Computed values

- the gas-phase reaction ZnCl(OEt) → ZnHCl + MeCHO: transition-state theory on CCSD(T)//PBE0-D3(BJ) (remark: not checked against measurements) log10[k∞(200 °C)/s⁻¹] -2.9, log10[k∞(300 °C)/s⁻¹] 0.0, log10[k∞(400 °C)/s⁻¹] 1.9
- iPr-dad adsorbed on Ni-terminated δ-Ni2Si(100) (axes b < a < c), iPr-dad: 1,4-diisopropyl-1,4-diazabutadiene: r2SCAN+rVV10//rev-vdW-DF2 (remark: the same calculation in rev-vdW-DF2 missed its lab check on binding energies) free energy of adsorption with harmonic vibrational contributions at 200 °C and 10 Pa -1.55 eV, free energy of adsorption with harmonic vibrational contributions at 300 °C and 10 Pa -1.22 eV, free energy of adsorption with harmonic vibrational contributions at 400 °C and 10 Pa -0.90 eV
- non-crystalline SiO2 with 4.1 surface OH groups per square nanometer, reaction O-H* + Ru(dmbd)(CO)3 → O-Ru(CO)3(dmbd·H)* (Ru(dmbd)(CO)3 = tricarbonyl(2,3-dimethylbutadiene)ruthenium) at a full inhibitor layer of (dimethylamino)trimethylsilane (bound by SiMe3(NMe2) + H* → SiC3H9* + C2H7N; 2.8 per nm²), less one molecule per cell,, at a gas pressure of 10 Pa, in a 1.45 nm² simulation cell: transition-state theory on optB88-vdW//r2SCAN+rVV10 (remark: not checked against measurements; one patch of a glass that a learned potential made; the product can fall back, so it assumes a further step that takes 1 s; the slab has a lower form; with estimated vibrations) lg(r_net / s⁻¹) per site, competing pathways excluded, T = 150 °C -19.5, lg(r_net / s⁻¹) per site, competing pathways excluded, T = 250 °C -17.9, lg(r_net / s⁻¹) per site, competing pathways excluded, T = 350 °C -17.7
- beta-Si3N4, C-on-N substitution neighboring a B-on-Si substitution, charge +1, spin 1/2, on the N site with 3 Si at a mean 1.73 Å, about C1 symmetry, nucleus: N with 3 Si at 1.73 to 1.74 Å, 2.77 Å from the atom with the most spin: HSE06 ¹⁴N Fermi contact hyperfine constant 9.43 MHz, b(¹⁴N) in A∥ = a + 2b 2.35 MHz, ¹⁴N NQCC -2.20 MHz, ηQ 0.14, Voronoi atomic spin population ρ 0.042 electrons, Ns↑ − Ns↓ in the atom's PAW sphere 0.004 electrons
- amorphous InGaZnO4 of low density (5.53 g/cm³), Zn atom (bonded to 4 O; 3.58 Å from the defect) at interstitial H (charge -1; as a hydroxyl; nearest metals Zn at 2.5 Å, Zn at 2.5 Å, In at 2.6 Å, Ga at 2.7 Å and Ga at 2.9 Å): r2SCAN (remark: such values missed their lab check; a learned potential made the glass; metals trap two of the electrons, and in HSE06 such forms are almost never as stable as charge +1; the sign means little, as η is near 1) ⁶⁷Zn NMR quadrupolar coupling parameter C_Q 18.0 MHz, asymmetry parameter η of the electric field gradient tensor 0.99
- diffusion of the O vacancy along the (-111) twin boundary in monoclinic ZrO2, defect charge +2: HSE06 (remark: not checked against measurements; no finite-size charge correction; the two grains differ in potential) energy barrier to migration along [101] 0.85 eV, activation energy for in-plane migration normal to [101] 1.06 eV, lowest-direction migration energy relative to bulk 0.10 eV
- the aqueous cleavage of the Si-N bond of Si(OSiH3)3-NHSiH3 (a cluster model of silicon oxynitride) by H3PO4, 3 further explicit waters, etchant at 1 mol/L, associative path: LC-ωPBE-D3(BJ)/SMD//B3LYP-D4 (remark: this method missed its lab check; the change with temperature is unreliable; ωB97M-V's Si-N barriers are far below those from measured etch rates) log10 k (Eyring, per bond, k in s⁻¹, 80 °C, 1 M etchant) 3.2, log10 k (Eyring, per bond, k in s⁻¹, 160 °C, 1 M etchant) 2.9
- amorphous In-Ga-Zn-O (In:Ga:Zn = 2:2:1), In atom (bonded to 6 O; 3.49 Å from the defect) at interstitial H (charge +1; as a hydroxyl; nearest metals Zn at 2.4 Å, In at 2.6 Å, In at 2.7 Å, Zn at 2.8 Å and Ga at 2.9 Å): HSE06 on r2SCAN geometries (remark: such values missed their lab check, which had only other elements; a learned potential made the glass) ¹¹⁵In quadrupole coupling C_Q (eQV_zz/h) -173 MHz
- the reaction MoO2Br2* + H* → MoO2Br* + HBr* on Mo(110) precovered with 10.7 H per nm², 1.12 nm² cell: optB88-vdW//rev-vdW-DF2 (remark: the same calculation in rev-vdW-DF2 missed its lab check on clean surfaces' barriers; only an estimate, as no saddle converged; the clean surface's value is doubtful) ΔETS relative to the clean surface (gas-phase reference for both) 1.70 eV
- hydrogenated amorphous SiC with 42 atomic percent hydrogen (simulated as Si40C44H60), one Ne atom: r2SCAN+rVV10 (remark: not checked against measurements; the glass is a bond-switching model) solution energy at the most stable site (relative to the free gas, negative if bound, median of 5 cells) -0.13 eV, E_sol + ΔZPE (lowest-energy site, free-gas reference, negative if bound, median of 5 cells) -0.12 eV
- the aqueous cleavage of the Ge-O bond of GeF3-OSiH3 (a cluster model of SiGe's oxide) by HF with H3O⁺, 3 further explicit waters, etchant at 1 mol/L, its parts already together, associative path: ωB97M-V/SMD//B3LYP-D4 (remark: this method missed its lab check; no saddle was found, so a constrained structure stands in for it; in ωB97M-V/SMD it lies below a neighboring minimum, so is no barrier from that side) Gibbs free energy difference ΔG at 25 °C of transition state 1 (Ge-F formation accompanied by H transfer) with respect to the sum of the isolated reactants 30.7 kJ mol⁻¹
- PtSi growth on Si-terminated PtSi(011) (unit cell with b < a < c) by thermal ALD with PtCl2(CO)2 dosed first and SiH4 second, doses: 10 Pa for 2 s then 100 Pa for 10 s, with 5 s purges: a mean-field microkinetic model on optB88-vdW//rev-vdW-DF2 (worse than guessing on published processes) (remark: this model missed its lab check; growth from the precursor alone may be false; the model has no sink for the precursor's carbon, so any that stays limits growth; some by-products' volatility is assumed; saturation is unsure, as dense layers rebuild the surface; no growth of PtSi, with solid SiC favoured; that may be false, as this functional puts deposition too far uphill; not yet steady) net Pt gain per ALD cycle at a substrate temperature of 200 °C 0.068 atoms/nm², net Si gain per ALD cycle at a substrate temperature of 200 °C 0.068 atoms/nm²
- gaseous Mo(NtBu)2Cl2, name: bis(tert-butylimido)dichloromolybdenum: r2SCAN-D4//ωB97X-D3(BJ) (remark: not checked against measurements) vertical ionization potential 8.45 eV, AIE 7.82 eV, electron affinity at the fixed neutral geometry 0.73 eV, adiabatic EA 1.52 eV, vertical detachment energy of the anion 1.95 eV
- W(CO)6* → W(CO)5* + CO* on W(110): r2SCAN+rVV10//rev-vdW-DF2 (remark: this method puts whole depositions too far uphill) ΔE of reaction with adsorbates at infinite separation -6.64 eV
- gaseous WCl⁻, quintet, anion of: tungsten monochloride: ωB97X-D3(BJ) q_Hirshfeld(W) -0.60 e, q_Hirshfeld(Cl) -0.40 e, Hirshfeld spin population on the W atom 3.88, Hirshfeld spin population on the Cl atom 0.12
- Zn at the Σ11 (113)[1-10] STGB of Ir (fcc), areal solute density 1.17 atoms/nm²: RPBE (remark: the same calculation in r2SCAN missed its lab check) lowest segregation energy E_seg,min with respect to the most stable solute site in bulk Ir (negative if bound) -0.23 eV